Computed values

* Co3Ni2ZnSi9 (space group C2/m), close pair: r2SCAN (remark: doubtful) energy of the pair relative to the two isolated defects 0.080 eV
* orthorhombic ordered Sr3Ga4.5Al6.5Zn (space group #21), two widely spaced dopants: PET-OMAD-S (machine-learned potential) energy of the pair relative to the two isolated defects 0.029 eV
* triclinic Cd6SnSi5P9As3 (space group #1), two widely spaced dopants: PBEsol energy of the pair relative to the two isolated defects -0.029 eV
* monoclinic Ti2Ir13Rh (space group #8), near pair: OFR2 (remark: doubtful: it includes the strain energy of another functional's geometry) energy of the pair relative to the two isolated defects 0.014 eV
* Ti8MoSi3C3 (space group Cmcm), far pair: PET-OMAD-S (machine-learned potential) energy of the pair relative to the two isolated defects 0.137 eV
* trigonal Sn3Bi12S19Cl2 (space group #157), two widely spaced dopants: LAK (remark: doubtful: it includes the strain energy of another functional's geometry) energy of the pair relative to the two isolated defects 0.187 eV
* monoclinic Mn4BeSn7 (space group #8), near pair: HSE06 (remark: doubtful: it includes the strain energy of another functional's geometry) energy of the pair relative to the two isolated defects -0.183 eV
* Mg11MnB4N12 (space group Cm), close pair: PBEsol (remark: doubtful: the reference from which the result counts may be unsound) energy of the pair relative to the two isolated defects -0.968 eV